DFT results

compound  symmetry  system  method  work function φ [eV]
Zr₅C₄N  No. 71  (010) facet, film 4.6 angstroms in thickness  r2SCAN+SOC  2.63